First-principles data

Task: estimate the r2SCAN result for a neutral V vacancy in a sheet of VCdI4 (36-atom cell).
Answer: VBM depth below vacuum 5.65 eV

Q: What does LDA give for Ba2MgBi2(110) [#36] (14.4 Å film)?
A: The VBM depth below vacuum is 2.49 eV.

Q: What does PBEsol give for Pb2Sn2S3Se(10-10) [#166] (3.6 Å film)?
A: The VBM depth below vacuum is 4.41 eV.

Q: What does PBEsol give for the (11-20) surface of YCuS2 [P3m1] (7.7 Å film)?
A: The VBM depth below vacuum is 4.51 eV.

Q: What does GAM give for Ag2CdGeSe3Te(010) [#8] (8.4 Å film)?
A: The VBM depth below vacuum is 5.49 eV.

Q: What does r2SCAN give for a (10-10) film of Be3N2 (about 7 Å thick, with Zn for the outermost Be)?
A: The VBM depth below vacuum is 4.41 eV.

Task: estimate the PBEsol result for a sheet of In8Te2Se3S3 (remark: doubtful).
Answer: VBM depth below vacuum 5.41 eV

Q: What does r2SCAN+D3(BJ) give for a sheet of ZrS2I2 [#12] (1 layer)?
A: The VBM depth below vacuum is 6.35 eV.